Compound  Symmetry  Case  Theory  Remark  Result
AlNOZn  Pmc21  -  DFT (PBEsol)  -  electron effective mass m* 0.25 m_e
Hf4LiRu5  P4/mmm  -  r2SCAN meta-GGA  -  compression modulus 176 GPa
In2Lu2S5Se  Cm  -  HSE06+D3  -  mass per unit volume 5.355 g/cc; average nearest-neighbor distance 2.513 Å; unit-cell edge length a 19.84 Å; lattice parameter b 3.968 Å; lattice parameter c 6.873 Å; conventional unit-cell parameter β 110.2 degrees
double perovskite La2LiO6Ru  -  (001)-plane biaxial strain: -2.4%  r2SCAN meta-GGA  -  onset of the high-absorption region (α ≥ 10/μm) 2.333 eV; reflectance at 589 nm 25.00 %; index of refraction n for 589 nm light 2.997; extinction coefficient k at 589 nm 0.087; index of refraction n for 193 nm light 2.472; extinction coefficient k at 193 nm 1.298
Ta3Ni4  I4/mmm  +0.8% biaxial strain in the (110) plane  HSE06 hybrid DFT  -  DOS near EF (about ±0.2 eV) 0.347 states/eV per atom
Hf3Se7SnTe  P3m1  (0001)-plane biaxial strain: +2.4%, cell clamped out of plane  SG4  doubtful: the average over energy may be far from the value at the Fermi level itself, and can even change the other way  DOS near EF (about ±0.4 eV) 0.153 states/eV per atom
Ge2Si  C2221  -  HSE06 hybrid DFT  -  calculated band gap Eg 1.3 eV
AlV2  Fmmm  -  AM05  -  E_form -0.1 eV/atom
MnNi15  Pm-3m  -  MEAM (force field)  -  average volume per atom 11 Å³/atom
Al2As3In4N3  P3m1  lattice fixed to that of In4Ga2N3As3  TM  -  DOS near EF (about ±0.4 eV) 0.128 states/eV per atom
ordered Cs0.5Na0.5Br  P4/nmm  (001)-plane biaxial strain: +1.5%  rev-vdW-DF2  -  calculated band gap Eg 3.8 eV
As2In4NSb  P-4m2  -  r2SCAN meta-GGA  -  E_form -0.1 eV/atom
Ba2LiSr2Zn  Amm2  -  BEEF-vdW  -  DOS near EF (about ±0.2 eV) 1.194 states/eV per atom
CSi3Sn4  Amm2  (001)-plane biaxial strain: -0.5%  DFT-LDA  -  DOS near EF (about ±0.2 eV) 0.097 states/eV per atom
Cu3Ni2  Immm  (100)-plane biaxial strain: +1%  r2SCAN meta-GGA  -  total magnetic moment per atom 0.2 μB/atom
Ag7O12Y  Im-3  -  r2SCAN meta-GGA  -  DOS near EF (about ±0.4 eV) 0.322 states/eV per atom